Simulation summary

When trigonal Hf9Zr13Ta2N24 (P3, #143) (far pair) is calculated with r2SCAN, the shortest Ta–Ta distance is 6.305 Å.
When Sc7TaAg4Zn4 (C2/m) (far pair) is calculated with r2SCAN, the shortest Ta–Ta distance is 4.462 Å.